Calculated properties

| Crystal | Symmetry | Theory | Volume per atom [Å³ per atom] |
|---|---|---|---|
| Bi1 Np1 O6 Tl2 | Fm-3m | DFT-r2SCAN | 16.6 |